First-principles data

| formula | space group | system | theory | remark | ionization potential [eV] |
|---|---|---|---|---|---|
| zirconium titanate (001) | #12 | 7.2 Å film | r2SCAN meta-GGA | - | 6.4 |
| Ba2AuSb | Fm-3m | (110) surface, 11.5 Å film | r2SCAN+D3(BJ) | - | 3.1 |
| ZrSHBr | #160 | 2D slab, 2 layers | DFT-LDA | doubtful | 6.8 |
| Rb4GaI5 | I4 | (100) surface, 5.6 Å film | SG4 | - | 5.0 |
| AlB2PAs2 (100) | #44 | 3.5 Å film | DFT (PBEsol) | - | 5.6 |
| Te2Se | - | 2D slab | DFT-LDA | doubtful | 5.9 |
| NbS2F2 | #2 | 2D slab, 2 layers | HSE06+D3 | - | 6.2 |
| TlCs2As (010) | #11 | 5.0 Å film | DFT (PBEsol) | - | 1.7 |
| CdCa2AsSb (100) | #36 | 8.8 Å film | r2SCAN meta-GGA | - | 3.8 |
| AgGeSiP3 (010) | #8 | 3.8 Å film | WC | - | 5.2 |
| vanadium diselenide | #187 | 2D slab, 1 layer | r2SCAN+D3(BJ) | - | 5.9 |
| PdAg2F4 | - | thin film exposing the (010) face, about 9 Å thick (on the ordered crystal's own axes), with Br for the outermost F | HSEsol | - | 6.7 |
| BeK2Rb2As2 (11-20) | #166 | 5.7 Å film | HSE06 hybrid DFT | - | 2.1 |
| Ge3Si2C (11-20) | #156 | 9.2 Å film | r2SCAN meta-GGA | - | 4.6 |
| Cd2P3I (010) | #15 | 9.3 Å film | HSEsol | - | 4.9 |
| Bi5SbS3Te6 | - | neutral S vacancy (V_{S}) (site 1 of 3) in a sheet, 30-atom cell | r2SCAN meta-GGA | doubtful: the cells may differ in a second way, such as a distortion that only some of them made, so their differences needn't come from the stated change | 5.0 |